First-principles data

the aqueous equilibrium [Cu(H2O)6]²⁺ + C2H3O3⁻ ⇌ [Cu(C2H3O3)(H2O)4]⁺ + 2 H2O, ligand, in any protonation state: glycolate | r²SCAN-D4/SMD//B3LYP-D4 with no outer waters (remark: the same calculation in ωB97M-V/SMD missed its lab check; the method's mean absolute error on like measurements is 8.8 log units) | log10 of the binding constant at 25 °C: 9.4